Calculated properties

crystal  space group  case  functional  remark  result
yttrium indium gallium oxide (Y₂InGaO₆)  P6̄m2  under 8 GPa pressure  MS2  -  calculated band gap 2.87 eV
strontium titanium tin oxide (Sr₂TiSnO₆)  I4/m  [001] axis strained uniaxially by +0.75%  LDA  doubtful  hole mass (harmonic mean over directions) 1.880 m_e
Y166  P6/mmm  -  GGA-PBEsol  -  volume 17.0 Å³ per atom
magnesium chromate  Cmcm  [001] axis strained uniaxially by +1%  PET-OMAD-S (machine-learned potential)  -  energy relative to the unstrained cell 0.312 meV/atom; uniaxial stress, positive in tension 0.804 GPa